DFT results

Formula  Space group  Method  Result
orthorhombic Cs3In2Sb3  #63  r²SCAN+rVV10  5p-projected electron count per Cs site in the occupied bands 5.9; barycentre of the filled part of the Cs 5p band referenced to the valence band edge E_v -9.87 eV; 5s-projected electron count per In site in the occupied bands 1.2; barycentre of the filled part of the In 5s band referenced to the valence band edge E_v -5.79 eV; 5p-projected electron count per In site in the occupied bands 1.9; 5s-projected electron count per Sb site in the occupied bands 1.6
orthorhombic Ag4(SeO4)I2  #33  r²SCAN  4d-projected electron count per Ag site in the occupied bands 9.9; barycentre of the filled part of the Ag 4d band referenced to the valence band edge E_v -2.44 eV; 4p-projected electron count per Se site in the occupied bands 1.4; barycentre of the filled part of the Se 4p band referenced to the valence band edge E_v -6.82 eV; 5p-projected electron count per I site in the occupied bands 5.4; barycentre of the filled part of the I 5p band referenced to the valence band edge E_v -2.43 eV
LaCrAl5  P4/mmm  r²SCAN  3p-projected electron count per Al site in the occupied bands 2.0; DOS-weighted average of E − E_F over occupied Al 3p states -2.84 eV
LiAcOBr2  P4/nmm  r²SCAN  6d-projected electron count per Ac site in the occupied bands 1.1; barycentre of the filled part of the Ac 6d band referenced to the valence band edge E_v -2.04 eV; 5f-projected electron count per Ac site in the occupied bands 0.4; barycentre of the filled part of the Ac 5f band referenced to the valence band edge E_v -1.44 eV; 2p-projected electron count per O site in the occupied bands 4.6; barycentre of the filled part of the O 2p band referenced to the valence band edge E_v -1.33 eV
cubic TiFePdGa  #216  r²SCAN  4s-projected electron count per Ga site in the occupied bands 1.2; DOS-weighted average of E − E_F over occupied Ga 4s states -7.33 eV; 4p-projected electron count per Ga site in the occupied bands 2.7; DOS-weighted average of E − E_F over occupied Ga 4p states -3.31 eV
monoclinic Eu(SO4)Cl  #14  r²SCAN  3p-projected electron count per Cl site in the occupied bands 5.4; DOS-weighted average of E − E_F over occupied Cl 3p states -1.54 eV; 2p-projected electron count per O site in the occupied bands 4.8; DOS-weighted average of E − E_F over occupied O 2p states -3.42 eV
cubic Na6(SO4)2IF  #225  r²SCAN  2p-projected electron count per F site in the occupied bands 5.8; barycentre of the filled part of the F 2p band referenced to the valence band edge E_v -2.63 eV
rhombohedral Mg16Al13  #160  r²SCAN  3p-projected electron count per Al site in the occupied bands 2.9; DOS-weighted average of E − E_F over occupied Al 3p states -3.32 eV
triclinic La4CoMn3O12  #2  r²SCAN+U  5d-projected electron count per La site in the occupied bands 1.1; DOS-weighted average of E − E_F over occupied La 5d states -4.40 eV; 4f-projected electron count per La site in the occupied bands 0.2; DOS-weighted average of E − E_F over occupied La 4f states -3.46 eV; 3d-projected electron count per Co site in the occupied bands 7.1; DOS-weighted average of E − E_F over occupied Co 3d states -3.89 eV
monoclinic Sc2V4Ga3N3  #15  r²SCAN  4p-projected electron count per Ga site in the occupied bands 2.5; DOS-weighted average of E − E_F over occupied Ga 4p states -3.37 eV; 2p-projected electron count per N site in the occupied bands 4.1; DOS-weighted average of E − E_F over occupied N 2p states -5.53 eV
tetragonal Ni2RhPd  #139  r²SCAN  3d-projected electron count per Ni site in the occupied bands 8.7; DOS-weighted average of E − E_F over occupied Ni 3d states -2.12 eV; 4d-projected electron count per Rh site in the occupied bands 8.3; DOS-weighted average of E − E_F over occupied Rh 4d states -2.74 eV; 4d-projected electron count per Pd site in the occupied bands 9.3; DOS-weighted average of E − E_F over occupied Pd 4d states -3.47 eV
HfSe2IBr  P-1  r²SCAN+rVV10  5d-projected electron count per Hf site in the occupied bands 2.7; 4p-projected electron count per Se site in the occupied bands 4.2; barycentre of the filled part of the Se 4p band referenced to the valence band edge E_v -2.88 eV; 5p-projected electron count per I site in the occupied bands 5.2; barycentre of the filled part of the I 5p band referenced to the valence band edge E_v -2.14 eV; 4p-projected electron count per Br site in the occupied bands 5.3
monoclinic Sr2CaF7  #12  r²SCAN  2p-projected electron count per F site in the occupied bands 5.7; barycentre of the filled part of the F 2p band referenced to the valence band edge E_v -1.33 eV
monoclinic Sr3Ga2Sb4  #15  r²SCAN+rVV10  4s-projected electron count per Ga site in the occupied bands 1.1; barycentre of the filled part of the Ga 4s band referenced to the valence band edge E_v -7.26 eV; 4p-projected electron count per Ga site in the occupied bands 2.1; 5s-projected electron count per Sb site in the occupied bands 1.6; barycentre of the filled part of the Sb 5s band referenced to the valence band edge E_v -9.26 eV; 5p-projected electron count per Sb site in the occupied bands 4.2
Fr5AuO2Te  P4/mmm  r²SCAN+rVV10  5d-projected electron count per Au site in the occupied bands 9.4; barycentre of the filled part of the Au 5d band referenced to the valence band edge E_v -3.61 eV; 2p-projected electron count per O site in the occupied bands 5.3; barycentre of the filled part of the O 2p band referenced to the valence band edge E_v -1.87 eV; 5s-projected electron count per Te site in the occupied bands 1.9; barycentre of the filled part of the Te 5s band referenced to the valence band edge E_v -9.88 eV
monoclinic La2CuGeN  #11  r²SCAN  4s-projected electron count per Ge site in the occupied bands 1.4; DOS-weighted average of E − E_F over occupied Ge 4s states -8.23 eV; 4p-projected electron count per Ge site in the occupied bands 3.3; DOS-weighted average of E − E_F over occupied Ge 4p states -1.77 eV; 2p-projected electron count per N site in the occupied bands 4.0; DOS-weighted average of E − E_F over occupied N 2p states -3.24 eV
LaMnO4  P21/c  r²SCAN+U  2p-projected electron count per O site in the occupied bands 4.7; barycentre of the filled part of the O 2p band referenced to the valence band edge E_v -3.16 eV
cubic LaScMgGa  #216  r²SCAN  4s-projected electron count per Ga site in the occupied bands 1.3; DOS-weighted average of E − E_F over occupied Ga 4s states -6.06 eV; 4p-projected electron count per Ga site in the occupied bands 2.6; DOS-weighted average of E − E_F over occupied Ga 4p states -1.75 eV
Zn3MnSe4  P-43m  r²SCAN  3d-projected electron count per Zn site in the occupied bands 10; barycentre of the filled part of the Zn 3d band referenced to the valence band edge E_v -6.60 eV; 3d-projected electron count per Mn site in the occupied bands 5.3; barycentre of the filled part of the Mn 3d band referenced to the valence band edge E_v -2.63 eV; 4p-projected electron count per Se site in the occupied bands 5.2; barycentre of the filled part of the Se 4p band referenced to the valence band edge E_v -2.65 eV
triclinic C26H22N4O6  #2  r²SCAN+rVV10  2p-projected electron count per C site in the occupied bands 2.6; barycentre of the filled part of the C 2p band referenced to the valence band edge E_v -5.93 eV; 1s-projected electron count per H site in the occupied bands 0.6; barycentre of the filled part of the H 1s band referenced to the valence band edge E_v -7.17 eV; 2p-projected electron count per O site in the occupied bands 4.7; barycentre of the filled part of the O 2p band referenced to the valence band edge E_v -5.37 eV
monoclinic Lu3PO3  #12  r²SCAN  5d-projected electron count per Lu site in the occupied bands 1.4; barycentre of the filled part of the Lu 5d band referenced to the valence band edge E_v -4.85 eV; 4f-projected electron count per Lu site in the occupied bands 14; barycentre of the filled part of the Lu 4f band referenced to the valence band edge E_v -4.73 eV; 3p-projected electron count per P site in the occupied bands 4.1; barycentre of the filled part of the P 3p band referenced to the valence band edge E_v -2.23 eV
LaYIn2Se4  P2/m  r²SCAN+rVV10  5p-projected electron count per In site in the occupied bands 0.9; 4p-projected electron count per Se site in the occupied bands 4.6; barycentre of the filled part of the Se 4p band referenced to the valence band edge E_v -3.06 eV
tetragonal LaPtAuSn2  #129  r²SCAN  5d-projected electron count per Au site in the occupied bands 9.6; DOS-weighted average of E − E_F over occupied Au 5d states -4.94 eV; 5s-projected electron count per Sn site in the occupied bands 1.4; DOS-weighted average of E − E_F over occupied Sn 5s states -7.90 eV; 5p-projected electron count per Sn site in the occupied bands 2.8; DOS-weighted average of E − E_F over occupied Sn 5p states -3.34 eV
tetragonal MgGa2SiN4  #121  r²SCAN  4s-projected electron count per Ga site in the occupied bands 0.8; barycentre of the filled part of the Ga 4s band referenced to the valence band edge E_v -7.36 eV; 4p-projected electron count per Ga site in the occupied bands 1.0; barycentre of the filled part of the Ga 4p band referenced to the valence band edge E_v -3.15 eV; 3p-projected electron count per Si site in the occupied bands 1.1; barycentre of the filled part of the Si 3p band referenced to the valence band edge E_v -3.90 eV